anatase HfO2 [I41/amd], (110) surface, 5.6 Å film by r2SCAN → electron affinity 2.53 eV; vs lab value: HfO2 (phase not stated): electron affinity = 2.7 eV
Cd6S5O [R3] by HSE06 → volume 23.8 Å³/atom